Computed values

Within r2SCAN, monoclinic AuSrSe2 (space group C2/m) (remark: doubtful: the cells may differ in a second way, such as a distortion that only some of them made, so their differences needn't come from the stated change) is found to have a density of 6.710 g/cm³, a mean distance to the nearest neighbour of 2.626 Å, a lattice constant a of 7.078 Å, a lattice constant b of 4.659 Å, a lattice constant c of 6.757 Å and a β of the conventional cell of 100.6 °.
hexagonal GaHf4GeSi2 (space group P-6m2) was studied in r2SCAN, where its density equals 9.554 g/cm³, its mean distance to the nearest neighbour equals 2.678 Å, its lattice constant a equals 3.693 Å, its lattice constant c equals 13.43 Å and its mean distance from the Si site to its 6 nearest neighbours equals 2.641 Å.
Within HSE06, HgZn4S2Te3 (space group Cm) is found to have a density of 5.758 g/cm³, a mean distance to the nearest neighbour of 2.460 Å, a lattice constant a of 13.89 Å, a lattice constant b of 4.215 Å, a lattice constant c of 10.26 Å and a β of the conventional cell of 119.2 °.
tetragonal AuSrGe3 (space group I4mm) was studied in PBEsol, where its density equals 7.854 g/cm³, its mean distance to the nearest neighbour equals 2.721 Å, its lattice constant a equals 4.565 Å and its mean distance from the Au site to its 5 nearest neighbours equals 2.577 Å.
Within r2SCAN, tetragonal Zn2IrY3 (space group P4/mmm) is found to have a density of 7.535 g/cm³, a mean distance to the nearest neighbour of 3.009 Å, a lattice constant a of 3.500 Å, a lattice constant c of 10.61 Å and a mean distance from the Ir site to its 8 nearest neighbours of 2.976 Å.
Within r2SCAN+D3(BJ), monoclinic ordered NiTe0.5Se1.5 (space group C2/m) is found to have a density of 7.038 g/cm³, a mean distance to the nearest neighbour of 2.411 Å, a lattice constant a of 10.03 Å, a lattice constant b of 7.226 Å, a lattice constant c of 8.009 Å and a β of the conventional cell of 128.4 °.
cubic ordered Zn0.25Mg0.75S (space group P-43m) was studied in PBEsol, where its density equals 2.235 g/cm³, its mean distance to the nearest neighbour equals 2.395 Å, its lattice constant a equals 5.829 Å and its mean distance from the Mg site to its 6 nearest neighbours equals 2.619 Å.
In experiments on MgS (cubic, Fm-3m), the density is 2.68 g/cm³ (theoretical density). orthorhombic magnesium sulfide (space group Cmcm) was studied in r2SCAN+rVV10, where its density equals 2.343 g/cm³, its mean distance to the nearest neighbour equals 2.539 Å, its lattice constant a equals 3.551 Å, its lattice constant b equals 12.54 Å, its lattice constant c equals 3.591 Å and its mean distance from the Mg site to its 5 nearest neighbours equals 2.542 Å.